First-principles data

- OAc⁻ loss from La(OAc)3⁻ to form La(OAc)2 in the gas phase: ωB97M-V//ωB97X-D3(BJ) (remark: not checked against measurements; the ion is at best metastable) dissociation energy at 0 K 2.67 eV
- tungsten selenide WSe2, primary W recoil, 2H stacking, CN = 6 (Se), 150-atom cell, 0 K, cell parameters from r2SCAN+rVV10, launched in the [-0.32 1 -0.68 -0.47] direction, 16° off the nearest bond, miss distance 0.7 Å from the Se atom 2.4 Å in front, one MD trajectory, 29.7 eV PKA: RPBE on r²SCAN geometries (remark: not checked against measurements) potential energy over the perfect crystal's (at the trajectory's highest frame) 22.05 eV
- orthorhombic Hf0.5Zr0.5O2(100) on amorphous SiO2, O atom (bonded to 2 Hf at 2.06 to 2.15 Å and 1 Zr at 2.11 Å; 2.8 Å from the defect's centre; 2.0 Å into the orthorhombic Hf0.5Zr0.5O2 from the interface) at an O vacancy with added 2 F (charge +1; spin moment 1 μB; at the interface) in a stack: HSE06 ΔSCF (remark: atoms' shifts narrowly missed their lab check; one small model of the interface; the alloy is an ordered stand-in; the mean of any spin-split line) core-level O 1s binding-energy shift (relative to the mean line inside the orthorhombic Hf0.5Zr0.5O2 without the defect) 0.19 eV
- gas-phase dissociative ionization e⁻ + SbH(iPr)2 → SbH(iPr)⁺ (rearranged) + iPr + 2 e⁻: CCSD(T)//ωB97X-D3(BJ) (remark: not checked against measurements) thermochemical threshold energy at 0 K 9.85 eV
- O vacancy close to the Al0.25Ga0.75N(0001)/Al2O3 interface, amorphous Al2O3 side of interface 1, 0.8 Å in, Al0.25Ga0.75N Ga face (0001), bonded to 2 Al + 1 Ga: HSE06 hybrid DFT (remark: one site in one model; a metastable level; a lower structure may be missing; this method missed its lab check) transition level above valence band of Al0.25Ga0.75N (+2/+1) 2.28 eV, transition level below conduction band of Al0.25Ga0.75N (+2/+1) 1.43 eV, transition level above valence band of amorphous Al2O3 (+2/+1) 2.58 eV, transition level below conduction band of amorphous Al2O3 (+2/+1) 2.86 eV
- molybdite (MoO3), Au atom occupying a Mo lattice site (AuMo), chemical potentials referenced to the elemental phases: HSE06 hybrid DFT (remark: an unsure finite-size correction; a hybrid suits this metal reservoir poorly; not checked against measurements) formation energy with Fermi level at valence band top (charge -5) 24.48 eV
- amorphous InGaZnO4, reaction Zn-O + HBr → Zn-Br + H-O of one molecule with one Zn-O bond, at one 1.97 Å bond picked for a low product, with the attacked Zn bonded to 4 O, and the leaving O to 2 Zn and 2 In at angles of 84°, 113° and 166° to the bond, in the product: r²SCAN+rVV10 (remark: a learned potential made the glass; other bonds change too; the molecule falls apart with no barrier; the attacked bond doesn't fully break) distance from the attacked Zn to the leaving O 2.13 Å, distance from the attacked Zn to the molecule's Br 2.72 Å, distance from the molecule's Br to the transferred H 2.96 Å, distance from the leaving O to the transferred H 0.99 Å
- bare Ge(100) p(2×2) surface with tilted dimers, surface Ge atom (bonded to 3 Ge, and to Al of the adsorbate; 0.3 Å below the adsorbate-free surface's top heavy atom) beside intact adsorbed AlCl3, θ = 0.78 nm⁻²: r²SCAN on r²SCAN+rVV10 geometries Bader charge of Ge (ground state) -0.43 e, Bader charge of Ge (with the core hole, counting its charge) -0.66 e
- clean Rh(111) surface, C atom (in a molecule with no bond to the surface; bonded to 3 H and C; one of 4 alike) of intact adsorbed SiH3(NiPr2), θ = 1.01 nm⁻²: RPBE ΔSCF on r²SCAN+rVV10 geometries (remark: its lab check passed, but had no case like this; at best metastable, as a reacted form is lower) core-level C 1s binding energy (from the Fermi level, calibrated to one measured line) 284.01 eV
- hydroxylated α-Al2O3(1-102), with 4.1 terminal OH and 4.1 bridging OH per nm², ordered monolayer of the aminosilane C14H16F17NSi (O-H* + R-SiMe2(NMe2) → O-SiMe2R* + HNMe2, R = 1H,1H,2H,2H-perfluorodecyl), 2.05 molecules per nm², 1 per cell: BEEF-vdW on rev-vdW-DF2 geometries (remark: not checked against measurements) reaction energy per molecule (from the uncoated surface and the gas, negative if favourable) -1.75 eV
- sinoite (Si2N2O), Cr atom occupying a Si lattice site (CrSi), overall spin moment 2 μB when the defect charge is 0, 3 μB when it is -1: r2SCAN meta-GGA mass-weighted displacement ΔQ between the charge states (0/-1) 1.99 amu^½ Å, largest displacement of an atom between the charge states (0/-1) 0.31 Å
- an extra Rh atom in amorphous As2Se3, charge 0, mean over cells: HSE06 on r²SCAN geometries (remark: not checked against measurements; a learned potential made the glass; a lower path may be missing; the guest binds to a flaw of the glass in some cells) barrier to migrate 10 Å from its lowest site 2.01 eV
- rock salt TaC, V_Ta-mediated Cu_Ta diffusion, path: the lowest for long-range travel: GGA-PBEsol (remark: a rival form or path lies close; it may have changed its form; not checked against measurements) migration barrier at +2% biaxial strain in the (001) plane in the most favourable orientation 3.784 eV
- cubic BN (F-43m) with Zn at 3.12% of the B positions and a dopant density of 2.7 × 10²¹ /cm³, neutral dopants on a regular lattice, r2SCAN cell of the dopant-free crystal, SOC off: LAK on r²SCAN geometries (remark: not checked against measurements; its carriers are neither clearly free nor bound; the valence band edge is ill-defined) calculated mean energy of the minority-spin impurity band in the gap (above the valence band edge) 0.35 eV, calculated bottom of the minority-spin impurity band in the gap (above the valence band edge) 0.23 eV, calculated top of the minority-spin impurity band in the gap (above the valence band edge) 0.56 eV, filling of the minority-spin impurity band in the gap 52 %, share on Zn of the minority-spin impurity band in the gap 19 %, share on Zn's neighbors of the minority-spin impurity band in the gap 38 %
- zircon-type ZrSiO4, H–Al defect pair (H_i–Al_Si), charge -1, spin 1/2, about C1 symmetry, nucleus: Al with 4 O at 1.71 to 1.78 Å, part of the defect, 3.86 Å from the atom with the most spin: r²SCAN on HSE06 geometries (remark: this charge is never the stable one; the isotropic part lacks core polarization) isotropic ²⁷Al hyperfine coupling a 2.71 MHz, axial ²⁷Al hyperfine coupling b (A∥ = a + 2b) 0.40 MHz
- amorphous In-Ga-Zn oxide (In:Ga:Zn = 1:2:1), O atom (bonded to 1 In, 1 Ga and 1 Zn; 2.55 Å from the defect) at interstitial H (charge -1; as a hydroxyl; nearest metals In at 2.5 Å, Zn at 2.6 Å, In at 2.7 Å, In at 2.7 Å and Zn at 2.8 Å): HSE06 on r²SCAN geometries (remark: such values missed their lab check; a learned potential made the glass; it may ionize in a larger cell; metals trap two of the electrons, and in HSE06 such forms are almost never as stable as charge +1; includes a lasting rearrangement of the glass; the sign means little, as η is near 1) quadrupole coupling C_Q of ¹⁷O 3.87 MHz